DFT results

We ran PBEsol+DMFT on CuMnGaS3 [P1] and found that its largest local d moment surviving at long times in the paramagnet is 4.723 μB and its max. d-shell μ_inst is 4.753 μB.
When neutral Pd(Co) in CoPd2 [I4/mmm] (27-atom cell) is calculated with PBEsol+DMFT, the largest local d moment surviving at long times in the paramagnet is 1.857 μB and the max. d-shell μ_inst is 1.989 μB.
We ran PBEsol+DMFT on AuNiSb [F-43m] and found that its largest local d moment surviving at long times in the paramagnet is 0.084 μB and its max. d-shell μ_inst is 0.961 μB.
When a film with its surfaces parallel to the (10-10) planes of CrIr5 (about 12 Å thick ({11-20} on the underlying hexagonal axes), with Co for the outermost Ir) is calculated with PBEsol+DMFT, the largest local d moment surviving at long times in the paramagnet is 1.373 μB, the max. d-shell μ_inst is 2.409 μB and the effective mass enhancement is 2.877.
We ran PBEsol+DMFT on Sn(As) in Pt5NiAs [Pmmm] (1 in 4) and found that its largest local d moment surviving at long times in the paramagnet is 0.533 μB and its max. d-shell μ_inst is 1.064 μB.
We ran PBEsol+DMFT on Co3PtPd2 [P3m1] and found that its largest local d moment surviving at long times in the paramagnet is 1.785 μB and its max. d-shell μ_inst is 1.960 μB.
We ran PBEsol+DMFT on neutral V(Co) (9-fold site) in Sc3Co2In4 [P-6] (27-atom cell) and found that its largest local d moment surviving at long times in the paramagnet is 0.589 μB and its max. d-shell μ_inst is 1.477 μB.
When a sheet of Fe2Ga2S5 [P-3m1] (2 layers) is calculated with PBEsol+DMFT (remark: not the ground state), the largest local d moment surviving at long times in the paramagnet is 3.767 μB and the max. d-shell μ_inst is 3.804 μB.